According to HSE06, a (11-20) slab of rhombohedral As2AuCs5 (R-3m) (15.3-Å-thick slab) has an electron affinity of 1.55 eV. At the PET-OMAD-S (machine-learned potential) level, tetragonal MgMo2Si2 (P4/mbm) shows a K0 of 174 GPa. At the HSE06 level, a (100) slab of tetragonal AsBaFHg (P4/nmm) (6.7-Å-thick slab) shows a valence band maximum below the vacuum level of 3.73 eV. At the LDA level, Pd substituting for Ni in Ca2NiN2 (I4/mmm) (1 in 6) (remark: doubtful: the moment doesn't fit the electron count, so bands are partly filled on this k-mesh) shows a total magnetization of the cell of 2.106 μB and a maximum site-projected spin moment of 0.853 μB. At the PET-MAD-S 1.6+D3(BJ) (machine-learned potential) level, a neutral Sb antisite on the S site (SbS) in rhombohedral SSb4Te2 (R-3m) (28 atoms per supercell, pure elements as reference) shows an energy of formation of 1.05 eV. At the PBEsol level, orthorhombic AgMn2Pt (F222) shows a DOS near EF (about ±0.4 eV) of 0.650 states/eV per atom, a spin polarization P close to the Fermi level of -30.52 %, a shear modulus (VRH average) of 55.45 GPa, an E_Hill of 147.4 GPa, a maximum site-projected spin moment of 3.777 μB and an isotropic Poisson ratio (VRH) of 0.329. According to MACE-MPA-0 (machine-learned potential), monoclinic NbSe2Sn2Te4 (C2/m) (remark: doubtful: it includes the strain energy of another functional's geometry) has a formation enthalpy of -0.29 eV/atom. At the PBEsol+DMFT level, a neutral Ni antisite on the Fe site (NiFe) in orthorhombic FeNi5Pd2 (Pbam) (32-atom supercell) shows a max. long-lived d moment (PM state) of 2.781 μB and a largest instantaneous d-electron local moment of 2.930 μB. At the r²SCAN+D3(BJ) level, a C-for-O substitution (CO) (site 3 of 3) in monoclinic O5Ru2 (C2/c) (1/20 substitution) shows a DOS near EF (about ±0.4 eV) of 0.566 states/eV per atom. According to HSE06, a (001) slab of monoclinic Br4Cl2IrK2 (C2/m) (11.7-Å-thick slab) (remark: doubtful: it includes the strain energy of another functional's geometry) has a surface energy per unit area of 0.06 J/m². According to LDA, the (10-10) surface of Mn5Ir (P-62m) (7.6 Å film) has a work function Φ of 4.23 eV. At the SOGGA level, a (110) slab of cubic MoNbW2 (Fm-3m) (9.0-Å-thick slab) shows a work function Φ of 4.63 eV. At the HSE06 level, a thin (10-10)-oriented layer of Co3FeSc2 (slab thickness of about 8 Å, indexed in the ordered cell, Sc atoms nearest the surface replaced with Nb) shows a DOS near EF (about ±0.2 eV) of 0.374 states/eV per atom, a spin polarization P close to the Fermi level of 25.45 % and a maximum site-projected spin moment of 3.001 μB. At the r2SCAN level, the (11-20) surface of Zr2WVC4 (R3m) (7.9 Å film) shows a mean distance to the closest neighbouring atom of 2.082 Å, a film thickness measured between the outermost atomic centers of 6.529 Å and a shortest interatomic distance d_min of 1.876 Å. According to r2SCAN, a (001) slab of tetragonal Ni2YZn4 (P42/mnm) (6.0-Å-thick slab) has a work function Φ of 3.99 eV. According to HSE06, a neutral As antisite on the Ga site (AsGa) (site 3 of 4) in orthorhombic AlAsGa4Sb4 (Imm2) (50-atom supercell) has a mean radial shift ⟨Δr⟩ of the defect's first neighbours (negative if inward) of 0.114 Å and a largest host-atom relaxation distance of 0.115 Å. At the PET-OMat-S (machine-learned potential) level, the (11-20) surface of Ga4N3P (R3m) (5.0 Å film) shows a surface energy per unit area of 1.02 J/m². At the HSE06 level, a (010) slab of triclinic As3Ga3InP (P1) (4.0-Å-thick slab) shows a valence band maximum below the vacuum level of 5.72 eV. At the r²SCAN+rVV10 level, an In-for-Mg substitution (InMg) in tetragonal Cu2MgZn4 (I4/mmm) (1/4 substitution) shows a ΔE_sub of 0.76 eV. At the HSE06 level, triclinic Hf2N3Zn3Zr16 (P1) (short dopant–dopant distance) shows a DOS near EF (about ±0.4 eV) of 0.595 states/eV per atom. According to HSE06, a vanadium-for-Zn substitution (site 2 of 2) in triclinic Cd2Te3Zn (P1) (1/4 substitution) has a theoretical largest spacing between adjacent energy levels near the Fermi level of 1.169 eV, a theoretical HOMO-LUMO gap of 1.169 eV, a total magnetization of the cell of 3 μB and a maximum site-projected spin moment of 2.708 μB. According to r2SCAN, a (110) slab of monoclinic Au3Ga2Y (C2/m) (8.5-Å-thick slab) has a surface energy per unit area of 1.10 J/m². According to PET-OMAD-S (machine-learned potential), tetragonal Sb2SiZn (I-42d) has a formation enthalpy of 0.05 eV/atom. According to HSE06, the neutral Zn vacancy (VZn) (4-fold site) in trigonal Ca2Si3Zn6 (P31m) (33 atoms per supercell, pure elements as reference) (remark: doubtful: it includes the strain energy of another functional's geometry) has an energy of formation of 1.22 eV.